DFT results

| compound | space group | system | method | cell volume per atom [Å³/atom] |
|---|---|---|---|---|
| CuIn2AsSe2 | I-4m2 | biaxial ε_∥ = +3%, (001) plane | WC | 26 |
| KHClI | Pm | at a pressure of 2 GPa | r2SCAN+SOC | 27 |